Crystal & Symmetry & System & Functional & Remark & Result \\
\hline
F on O's site in amorphous Ga-Zn oxide (Ga:Zn = 1:5) & - & at an O site originally bonded to Zn at 1.82 Å, Zn at 2.05 Å, Zn at 2.12 Å, Zn at 2.18 Å, Fermi level at the conduction band minimum, against ½F2 and ½O2 & r2SCAN & a learned potential made the glass; not checked against measurements; one site in one model; in a larger cell the conduction band may take its electrons & formation energy in charge state -1 -0.14 eV \\
Nb & Im-3m & in tension along [110], other stresses relaxed & r2SCAN & - & interatomic distance for the most elongated Nb–Nb neighbor pair under 0% tensile strain 2.861 Å; interatomic distance for the most elongated Nb–Nb neighbor pair under 1% tensile strain 2.879 Å; interatomic distance for the most elongated Nb–Nb neighbor pair under 1.75% tensile strain 2.894 Å; interatomic distance for the most elongated Nb–Nb neighbor pair under 2.5% tensile strain 2.910 Å \\
H/Si$_{0.5}$Ge$_{0.5}$(100)-(2×1) at a coverage of 1 H per dimer atom & - & recoil ejection of SiH from the surface, kick 25° from the outward normal at a random open azimuth to the group SiH as a whole, which has 3 Si-Ge bonds to the surface and whose Si lies 1.47 Å below the highest atom, 1.22 nm² cell at 0 K, one trajectory after a recoil of 8.095 eV & r2SCAN molecular dynamics & - & greatest atomic displacement in the substrate at the instant the recoiling SiH escapes 1.22 Å \\
Ni$_{5}$Al$_{3}$ & Cmmm & antisite mixing between the sublattices, LRO parameter 0.76, ordered = 1, random = 0 & LDA on PBEsol geometries & a cell changed shape, which a film might not allow & N(E$_{F}$) 0.53 states/(eV atom); excess energy per atom over the defect-free crystal 0.093 eV atom⁻¹ \\